| Crystal | Symmetry | System | Theory | Result |
|---|---|---|---|---|
| monoclinic Sc$_{2}$Se$_{3}$(010) surface | P2$_{1}$/m | film 5.7 angstroms in thickness | LDA | ionization potential 5.70 eV |
| triclinic Y$_{3}$BiO$_{3}$ | P$\bar{1}$ | selenium at the oxygen position (site 3 of 3), 1/12 substitution | r²SCAN | length of lattice vector a 3.949 Å; b-axis lattice constant 6.851 Å; lattice constant c 10.82 Å; mean dopant–neighbour distance over the 4 closest atoms 2.756 Å; ΔV$_{atom}$/V$_{atom}$ 4.300 % |
| orthorhombic CsGaBr$_{4}$(100) surface | Pnma | film 12.2 angstroms in thickness | r²SCAN | CBM depth below vacuum 2.98 eV |
| trigonal Nb$_{2}$V$_{2}$CN$_{3}$(11$\bar{2}$0) surface | P3m1 | film 5.8 angstroms in thickness | r2SCAN+D3(BJ) | near-Fermi-level density of states (DOS, window half-width ≈ 0.2 eV) 0.288 states/eV per atom; spin polarization around the Fermi energy 44.00 %; maximum site-projected spin moment 1.249 Bohr magnetons |
| FeCo3 | R-3m | (11-20) surface, 7.4 Å film | PBEsol | calculated band gap 0.00 eV |
| rhombohedral Sc$_{4}$SeS$_{2}$ | R$\bar{3}$m | neutral scandium vacancy defect (3-fold site), 28-atom supercell, referenced to the pure elements | PET-OMAD-S (machine-learned potential) | E$_{form}$ 2.23 eV |
| Ba3FeO4 | R-3c | neutral Ar interstitial, 32-atom cell | MN12-SX | calculated maximum gap around the Fermi energy 2.031 eV; calculated HOMO-LUMO energy gap ΔE$_{HL}$ 2.031 eV; total magnetic moment per cell 16 Bohr magnetons; maximum site-projected spin moment 3.629 Bohr magnetons |
| palmierite-type Sr$_{3}$V$_{2}$O$_{8}$ | - | sulfur at the oxygen position (5-fold site), 1/32 substitution | r²SCAN | substitutional energy 3.14 eV |
| rhombohedral Ti$_{3}$W$_{3}$Al$_{2}$ | R32 | - | r²SCAN | length of lattice vector a 7.130 Å; lattice constant c 8.593 Å |
| pyrite-type SiN$_{2}$(110) surface | - | film 6.3 angstroms in thickness | WC | CBM depth below vacuum 4.89 eV |
| monoclinic ordered SbSe$_{1.5}$S$_{0.5}$ | Cm | - | PET-OMat-S+D3(BJ) (machine-learned potential) | Voigt–Reuss–Hill shear modulus 15.98 GPa; aggregate Young's modulus Y (VRH) 40.89 GPa; maximum zone-centre phonon frequency ω$_{max}$ of the modelled cell 299.7 cm^-1; energy of mixing ΔE$_{mix}$ (reference states: SbSe$_{2}$ and SbS$_{2}$, both in space group C2/m) 1.702 meV/atom; ν$_{VRH}$ 0.279 |
| orthorhombic ScZrGa$_{4}$ | Imm2 | tantalum at the scandium position, 25% Ta doping | r2SCAN+SOC | near-Fermi-level density of states (DOS, window half-width ≈ 0.4 eV) 0.290 states/eV per atom |
| InVO$_{4}$-V | - | titanium at the indium position, 1/4 substitution | r²SCAN | calculated HOMO-LUMO energy gap ΔE$_{HL}$ 0.221 eV |
| monoclinic CsRbHOCl(010) surface | Cm | film 12.9 angstroms in thickness | PBEsol | CBM depth below vacuum 1.38 eV |
| WPd8 | I4/mmm | - | PBEsol | calculated band gap 0.00 eV |
| rhombohedral Pt$_{4}$CuSe$_{8}$ | R$\bar{3}$m | neutral platinum self-interstitial, 26-atom supercell | BEEF-vdW | near-Fermi-level density of states (DOS, window half-width ≈ 0.4 eV) 0.269 states/eV per atom |